Rb2CrO4 (rubidium chromate) (C2/m, No. 12), (001)-oriented surface by DD-RSH-CAM, with the vacuum from r2SCAN → E_vac − E_VBM (DD-RSH-CAM) 8.77 eV, DD-RSH-CAM electron affinity 1.60 eV